Computed values

With r²SCAN+rVV10//rev-vdW-DF2, we obtain for Si₃H₈ adsorbed on silicon-terminated IrSi(011) (lattice axes b < a < c) with a precoverage of 7.6 Cl per nm² (1.57 nm² surface supercell) (remark: the same calculation in rev-vdW-DF2 missed its lab check on clean surfaces; an adsorbed state may be short-lived; it may split as it lands; it binds differently on the clean surface) a ΔE_ads relative to the clean surface (positive = weaker adsorption) of 0.35 eV.
With rev-vdW-DF2, we obtain for Ru(CH2CHCHCH2)(PhEt) adsorbed on Ru(0001) precovered with 5.0 O per nm² (1.59 nm² cell, PhEt: ethylbenzene) (remark: this method missed its lab check on clean surfaces; a pose with a barely broken bond is lower; an adsorbed state may be short-lived; a bond is so stretched that an adsorbate may be little more than its pieces) a ΔE_ads relative to the clean surface (positive = weaker adsorption) of 0.89 eV.
With r²SCAN+rVV10//rev-vdW-DF2, we obtain for Si₂Cl₆ on the Si-terminated (112) surface of tetragonal MoSi₂ bearing 2.4 (CH₃)₃CN species per nm² (1.65 nm² surface supercell) (remark: the same calculation in rev-vdW-DF2 missed its lab check on clean surfaces; the clean surface's cell may differ in width) a ΔE_ads relative to the clean surface (positive = weaker adsorption) of 0.07 eV.
With r²SCAN+rVV10//rev-vdW-DF2, we obtain for TiCpCl3 adsorbed on Al-terminated Al3Ti(110) precovered with 17.1 H per nm² (1.4 nm² surface supercell) (remark: the same calculation in rev-vdW-DF2 missed its lab check on clean surfaces; the layer rearranges into a higher form than its reference, and a lower one may exist; may include the slab's own magnetism; the search may have missed a lower arrangement of the layer) a ΔE_ads relative to the clean surface (positive = weaker adsorption) of -0.39 eV.
Calculations on Si₂H₆ adsorbed on the Si-terminated TaSi₂(10-12) surface pre-covered by 15.7 F nm⁻² (1.53 nm² surface supercell) with optB88-vdW//rev-vdW-DF2 (remark: the same calculation in rev-vdW-DF2 missed its lab check on clean surfaces; the surface itself rearranges; the layer rearranges into a lower form than its reference; it may split as it lands; an adsorbate has partly split; the layer has a lower arrangement that the search missed; the search may have missed a lower arrangement of the layer; may include a further rebuilding of the surface; it binds differently on the clean surface) yield a ΔE_ads relative to the clean surface (positive = weaker adsorption) of 0.62 eV.
Calculations on MoCl5 adsorbed on Si-terminated Mo3Si(110) precovered with 7.4 Cl per nm² (1.35 nm² cell) with optB88-vdW//rev-vdW-DF2 (remark: the same calculation in rev-vdW-DF2 missed its lab check on clean surfaces; the layer rearranges into a higher form than its reference, and a lower one may exist; it may split as it lands; it binds differently on the clean surface) yield a ΔE_ads relative to the clean surface (positive = weaker adsorption) of 2.64 eV.
Calculations on AlI₃ on Al/Rh-terminated RhAl(110) with 15.8 preadsorbed Al atoms/nm² (1.01 nm² surface supercell) with RPBE//rev-vdW-DF2 (remark: the same calculation in rev-vdW-DF2 missed its lab check on clean surfaces; the surface itself rearranges; an adsorbed state may be short-lived; it may split as it lands; the clean surface was searched harder than the layer) yield a ΔE_ads relative to the clean surface (positive = weaker adsorption) of 0.24 eV.
Calculations on RhH(CO)₄ adsorbed on Rh(111) with an O precoverage of 10.2 nm⁻² (1.57 nm² surface supercell) with rev-vdW-DF2 (remark: this method missed its lab check on clean surfaces; it may split as it lands; a bond is so stretched that an adsorbate may be little more than its pieces; an adsorbed state may be short-lived; the clean surface was searched harder than the layer; the clean surface's cell may differ in width) yield a ΔE_ads relative to the clean surface (positive = weaker adsorption) of 2.15 eV.
Calculations on OH adsorbed on a (111) iridium surface already carrying 1.9 acetylacetonate groups per square nanometer (1.61 nm² cell, acac: acetylacetonate) with r²SCAN+rVV10//rev-vdW-DF2 (remark: the same calculation in rev-vdW-DF2 missed its lab check on clean surfaces; the clean surface's cell may differ in width) yield a ΔE_ads relative to the clean surface (positive = weaker adsorption) of -0.17 eV.
With optB88-vdW//rev-vdW-DF2, we obtain for Co(EtCp)2 adsorbed on Si-terminated CoSi2(111) precovered with 16.1 Si per nm² (1.49 nm² cell) (remark: the same calculation in rev-vdW-DF2 missed its lab check on clean surfaces; includes a transfer of charge that depends on the cell, and is probably overstated; it binds differently on the clean surface) a ΔE_ads relative to the clean surface (positive = weaker adsorption) of 0.10 eV.
With rev-vdW-DF2, we obtain for CoCl_ad on the CoAl(110) facet terminated by both Al and Co and already bearing H adatoms at an areal density of 6.6 nm⁻² (0.91 nm² surface supercell) (remark: this method missed its lab check on clean surfaces; the program warned about an electronic state) a ΔE_ads relative to the clean surface (positive = weaker adsorption) of 0.13 eV.
Calculations on SiH3N(CH3)2 adsorbed on Ni/Si-terminated NiSi(111) precovered with 1.9 (Cp) per nm² (1.54 nm² cell) with rev-vdW-DF2 (remark: this method missed its lab check on clean surfaces; an adsorbed state may be short-lived; it may split as it lands; the clean surface's cell may differ in width) yield a ΔE_ads relative to the clean surface (positive = weaker adsorption) of 0.48 eV.